When Au4In2SnSb in Pmm2 is calculated with HSE06 hybrid DFT (remark: doubtful: the cell and its end members may not have kept one structure), the ΔH_mix relative to Au4In3Sb (Pmm2) and Au4Sn3Sb (Pmm2) is 4.610 meV/atom.